With r²SCAN+rVV10 shifted to the HSE06 gap, we obtain for WSeS in P-3m1 a calculated excess of the optical onset over the energy gap of 0.72 eV, a direct absorption edge (α = 10 μm⁻¹) of 2.28 eV, a direct-transition absorption coefficient α(589 nm) of 0.00 per μm and a maximum theoretical PV efficiency for a 0.5-micrometer-thick absorber (direct absorption only) of 11.9 %. Calculations on monoclinic CoTi2Zr2 in C2/m, #12 with r²SCAN yield an energy width ΔE of the hyperbolic window of 0.00 eV and an avg. Im ε_inter for λ from 800 to 2500 nm of 50.